DFT results

Formula & Symmetry & System & Theory & Result \\
\hline
RuNb$_2$O$_6$ & Pbcn & - & r2SCAN+U & theoretical band gap E$_g$ 1.10 eV \\
Ti$_2$GaSi & P4/mmm & - & DFT (r2SCAN) & total magnetic moment per atom 0.00 μB/atom \\
Li$_5$Fe$_4$Co$_2$As$_6$ & P2 & double counting: fixed, kelvin: 600 & PBEsol+DMFT at 600 K with a fixed double counting & percentage of magnetic-ion-derived states at the poorer edge of the DMFT gap E$_g$, reported as 0 if E$_g$ is zero or set by a wide band 0.00 % \\
MgBe$_3$O$_4$ & P1 & - & hybrid DFT (HSE06) & theoretical band gap E$_g$ 6.49 eV \\
Ag$_2$ZnCoS$_3$ & Pm & - & r2SCAN+rVV10 & calculated density 5.81 g/cm3; decomposition energy (negative if stable) 78 meV per atom; cohesive energy of the solid 3.61 eV per atom; D(E$_F$) 0.10 per eV per atom \\
Zr$_3$RuB$_4$ & Pmmm & - & DFT (r2SCAN) & shear modulus 167 GPa; E-modulus 401 GPa \\
TiIr$_2$O$_7$ & P2$_1$ & - & r2SCAN+rVV10 & volume per atom 11.0 Å³ per atom \\
Rb$_3$Cu$_2$Cl$_9$ & R$\bar{3}$c & - & DFT (r2SCAN) & incompressibility 14 GPa \\